Calculated properties

Within r²SCAN+rVV10, Mo2N6Pd2Ta5 (R3m, rhombohedral) is found to have an average volume per atom of 11.6 A^3/atom.
pseudobrookite-type O5Sc2Ti was studied in r²SCAN+rVV10, where its average volume per atom equals 12.4 A^3/atom.
hafnium molybdate (Pmn21, orthorhombic) was studied in r2SCAN, where its average volume per atom equals 17.9 A^3/atom.
filled skutterudite KRu4Sb12 was studied in r2SCAN, where its average volume per atom equals 24.2 A^3/atom.